We ran r²SCAN on Mo2CuAl5 [P4/mmm] and found that its ρλ product is 62.0 10⁻¹⁶ Ω m², its minimum ρλ over the transport axes is 40.8 10⁻¹⁶ Ω m², its (ρλ)_max (worst axis) is 83.9 10⁻¹⁶ Ω m² and its spin polarization P of the electric current (P < 0 for minority spin) is 0.00 %.

We ran r2SCAN+D4 on MoTaTe4 [Pmn21] and found that its ρλ product is 37.6 10⁻¹⁶ Ω m², its minimum ρλ over the transport axes is 21.3 10⁻¹⁶ Ω m², its (ρλ)_max (worst axis) is 100.2 10⁻¹⁶ Ω m² and its spin polarization P of the electric current (P < 0 for minority spin) is 0.00 %.

We ran r²SCAN on breithauptite (NiSb) and found that its ρλ product is 10.1 10⁻¹⁶ Ω m², its minimum ρλ over the transport axes is 9.9 10⁻¹⁶ Ω m², its (ρλ)_max (worst axis) is 10.4 10⁻¹⁶ Ω m² and its spin polarization P of the electric current (P < 0 for minority spin) is 0.00 %.

We ran r2SCAN+rVV10 on In3Te4 [R-3m] and found that its ρλ product is 40.4 10⁻¹⁶ Ω m², its minimum ρλ over the transport axes is 30.1 10⁻¹⁶ Ω m², its (ρλ)_max (worst axis) is 130.6 10⁻¹⁶ Ω m² and its spin polarization P of the electric current (P < 0 for minority spin) is 0.00 %.

When HfCrTe4 [P2/m] is calculated with r2SCAN+rVV10, the ρλ product is 29.4 10⁻¹⁶ Ω m², the minimum ρλ over the transport axes is 22.2 10⁻¹⁶ Ω m², the (ρλ)_max (worst axis) is 46.6 10⁻¹⁶ Ω m² and the spin polarization P of the electric current (P < 0 for minority spin) is 5 %.

When PdLaGe2 [Cmcm] is calculated with r²SCAN, the ρλ product is 18.6 10⁻¹⁶ Ω m², the minimum ρλ over the transport axes is 14.4 10⁻¹⁶ Ω m², the (ρλ)_max (worst axis) is 37.9 10⁻¹⁶ Ω m² and the spin polarization P of the electric current (P < 0 for minority spin) is 0.00 %.

When Ti8CN7 [Fm-3m] is calculated with r²SCAN, the ρλ product is 8.8 10⁻¹⁶ Ω m², the minimum ρλ over the transport axes is 8.8 10⁻¹⁶ Ω m², the (ρλ)_max (worst axis) is 8.8 10⁻¹⁶ Ω m² and the spin polarization P of the electric current (P < 0 for minority spin) is 0.00 %.

When Ta5NbC6 [C2/m] is calculated with r²SCAN, the ρλ product is 8.7 10⁻¹⁶ Ω m², the minimum ρλ over the transport axes is 8.4 10⁻¹⁶ Ω m², the (ρλ)_max (worst axis) is 8.9 10⁻¹⁶ Ω m² and the spin polarization P of the electric current (P < 0 for minority spin) is 0.00 %.